DFT results

- diamond cubic Si (Fd-3m), Zn on Si's site next to interstitial Co, charge -1, spin 1, about C3v symmetry, nucleus: Si with 4 Si at 2.34 to 2.37 Å, 4.44 Å from the atom with the most spin, mean of 6 alike: PBEsol on HSE06 geometries (remark: the isotropic part lacks core polarization) ²⁹Si Fermi contact term -6.17 MHz, anisotropic HF interaction constant b for ²⁹Si (defined by A∥ = a + 2b) -1.03 MHz